1. amorphous HfO2 surface bearing 6.7 OH groups per nm², reaction O-H* + HfCp(NMe2)3 → O-Hf(C5H5)(NMe2)2* + HNMe2 (HfCp(NMe2)3 = (cyclopentadienyl)tris(dimethylamido)hafnium) at a full inhibitor layer of 1,2,4-triazole (bound by triazole + OH* → C2H2N3* + H2O; 4.2 per nm²), lateral cell area 1.19 nm², under 10 Pa of gas: transition-state theory on r²SCAN+rVV10 (remark: not checked against measurements; a surface atom is drawn up, over an unknown barrier; from a constrained structure, not a true saddle; one patch of a glass that a learned potential made; with estimated vibrations) log10 of the attempt frequency for reaction from the adsorbed state in s⁻¹ at 250 °C 12.6, lg(k/s⁻¹) for the reaction starting from the adsorbed state, 250 °C -11.8